Calculated properties

CO2 in P42/mnm, at 1 GPa / DSH / calculated VBM–CBM gap 11.91 eV
FeC6Ge2N6 in P-3, on the lattice of FeC6Sn2N6 / RS-DDH / calculated VBM–CBM gap 5.91 eV
β-vanadium pentoxide / HSE06+D3(BJ) / calculated VBM–CBM gap 2.83 eV [experiment: V2O5 (Pmmn): band gap 2.1 eV]
GeZrO3 in R3m / QSGW (remark: doubtful: the step to a band edge, which was taken from another method's bands, may not hold here) / calculated VBM–CBM gap 6.16 eV